Simulation summary

Within PBE, Cd4HgRh2Si (space group R3m) is found to have a density of states within about 0.2 eV of the Fermi energy of 0.377 states/eV per atom.

AuPd (space group R-3m) (uniaxial [1-100] strain of -1.2%) was studied in PBEsol (remark: doubtful: the average over energy may be far from the value at the Fermi level itself, and can even change the other way), where its density of states within about 0.2 eV of the Fermi energy equals 0.654 states/eV per atom.

Cr3Os (space group Pm-3n) was studied in PBE, where its density of states within about 0.2 eV of the Fermi energy equals 1.371 states/eV per atom.

Within PBEsol, orthorhombic nickel germanide (space group Pnma) (under +1.5% shear between [100] and [010]) is found to have a density of states within about 0.2 eV of the Fermi energy of 0.330 states/eV per atom.

AgPt3 (space group Pm-3m) (lattice fixed to that of Pt3Sn) was studied in PBE, where its density of states within about 0.2 eV of the Fermi energy equals 0.998 states/eV per atom and its avg. Fermi velocity v_F equals 3.927 10⁵ m/s.

Within PBE, GaGe (space group P63/mmc) (lattice fixed to that of SnGe) is found to have a density of states within about 0.2 eV of the Fermi energy of 0.609 states/eV per atom and an avg. Fermi velocity v_F of 9.114 10⁵ m/s.

Within revPBE, Bi2GaIn (space group P-4m2) (remark: doubtful) is found to have a density of states within about 0.2 eV of the Fermi energy of 0.099 states/eV per atom.

Within TPSS, Ni3B (trinickel boride) (space group R-3c) (lattice fixed to that of Ni3C) (remark: doubtful) is found to have a density of states within about 0.2 eV of the Fermi energy of 0.447 states/eV per atom.

Within r2SCAN, BiGaO2Te (space group I4mm) (lattice fixed to that of BiInO2Te) is found to have a density of states within about 0.2 eV of the Fermi energy of 0.102 states/eV per atom.

Within rSCAN, CuPt-ordered AsGa2Sb (remark: doubtful) is found to have a density of states within about 0.2 eV of the Fermi energy of 0.015 states/eV per atom.

BaCaCd2O4 (space group P4/mmm) was studied in r2SCAN, where its density of states within about 0.2 eV of the Fermi energy equals 0.072 states/eV per atom.

Al3Co2Cu3 (space group P-6m2) was studied in PBEsol, where its density of states within about 0.2 eV of the Fermi energy equals 0.666 states/eV per atom and its maximum spin magnetic moment on a single atom equals 0.000 μ_B.

Within BLYP, α-MoB2 (space group P6/mmm) (-3% biaxial strain in the (0001) plane) is found to have a density of states within about 0.2 eV of the Fermi energy of 0.577 states/eV per atom, an avg. Fermi velocity v_F of 5.658 10⁵ m/s, a strain energy of 30.84 meV per atom and an average in-plane stress (tensile positive) of -18.17 GPa.

CoFeMnNi (space group Pmmm) was studied in PBEsol, where its density of states within about 0.2 eV of the Fermi energy equals 1.401 states/eV per atom, its avg. Fermi velocity v_F equals 2.450 10⁵ m/s, its spin polarization P close to the Fermi level equals 37.70 % and its maximum spin magnetic moment on a single atom equals 1.648 μ_B.

MoFeAl6 (space group C2/m) (+1.2% biaxial strain in the (100) plane) was studied in LDA, where its density of states within about 0.2 eV of the Fermi energy equals 0.521 states/eV per atom, its strain energy equals 3.637 meV per atom and its average in-plane stress (tensile positive) equals 3.503 GPa.

Within r²SCAN+rVV10, CdOTe2Zn2 (space group Cm) is found to have a density of states within about 0.2 eV of the Fermi energy of 0.041 states/eV per atom.

Within PBEsol, Ta4CN3 (space group R-3m) (at 5 GPa) is found to have a density of states within about 0.2 eV of the Fermi energy of 0.357 states/eV per atom.

Within PBE, B2 MnRh (ε_biax = +2% in the (001) plane) is found to have a density of states within about 0.2 eV of the Fermi energy of 0.795 states/eV per atom, a spin polarization P close to the Fermi level of 78.32 %, a maximum spin magnetic moment on a single atom of 3.431 μ_B, a strain energy of 9.247 meV per atom and an average in-plane stress (tensile positive) of 4.790 GPa. In the lab, unstrained MnRh (tetragonal CuAu (L1_0) type, P4/mmm) shows an ordered moment of 2.3 μB (for Mn, 77 K, neutron diffraction).

Within LDA, LuB6 (lutetium hexaboride) (space group Pm-3m) is found to have a density of states within about 0.2 eV of the Fermi energy of 0.113 states/eV per atom.

Within PBE, CrFeAs2 (space group P-3m1) (+1.5% biaxial strain in the (0001) plane) is found to have a density of states within about 0.2 eV of the Fermi energy of 0.689 states/eV per atom, an avg. Fermi velocity v_F of 3.201 10⁵ m/s, a spin polarization P close to the Fermi level of 49.74 %, a maximum spin magnetic moment on a single atom of 2.413 μ_B, a strain energy of 4.588 meV per atom and an average in-plane stress (tensile positive) of 3.297 GPa.

LaYTi2O6 (space group P4/mmm) was studied in PBEsol, where its density of states within about 0.2 eV of the Fermi energy equals 0.393 states/eV per atom.

Pb3SiO (space group Pm-3m) (on the lattice of Ba3SiO) was studied in r2SCAN (remark: doubtful), where its density of states within about 0.2 eV of the Fermi energy equals 0.306 states/eV per atom.

CoGe2NiSi2 (space group R-3m) (under +2.25% shear between [1-100] and [0001]) was studied in PW91, where its density of states within about 0.2 eV of the Fermi energy equals 0.254 states/eV per atom, its strain energy equals 1.112 meV per atom and its stress in shear equals 1.070 GPa.

Within AM05, auricupride (AuCu3) (uniaxial [001] strain of +3%) is found to have a density of states within about 0.2 eV of the Fermi energy of 0.292 states/eV per atom, an avg. Fermi velocity v_F of 8.601 10⁵ m/s, a strain energy of 2.663 meV per atom and a uniaxial normal stress (compression negative) of 2.636 GPa.